{"formula": "KAuSe2O8", "sg": "P-1", "xc": "PBE0", "calculated smallest valence-to-conduction band gap at the same k-point [eV]": 4.714}